DFT results

crystal, case, method, remark, result
α-cristobalite SiO2(101) with single silanols (one OH per surface Si) at 4.9 per nm², "reaction O-Fe(C5H5)* + NH3 → O-Fe(NH2)* + CpH (co-reactant's ligand exchange; following O-H* + FeCp2 → O-Fe(C5H5)* + CpH; the grafted Fe is bonded to one O and one OH of the surface), lateral cell area of 1.63 nm²", RPBE//r2SCAN+rVV10, not checked against measurements, "pre-reaction adsorption energy, negative when bound -0.45 eV; overall reaction energy, from separated reactants to separated products 0.42 eV; E_rxn at the most stable site found (separated products vs. separated reactants) 0.41 eV; ΔE_rxn from the separated reactants to the adsorbed products, prior to desorption -0.01 eV; energy required to desorb the gaseous product 0.43 eV"
(100) germanium with a 2×1 dimer reconstruction and every dimer atom singly H-terminated, "etch step (*Ge)2(*GeH)Ge• + Cl2(g) → (*Ge)2(*GeH)GeCl + Cl(g) (the dangling bond taking Cl from Cl2), 1.28 nm² slab model", RPBE//r2SCAN+rVV10, not checked against measurements; without the halogen atom's spin-orbit coupling, initial-state adsorption energy Ead (negative for binding) 0.04 eV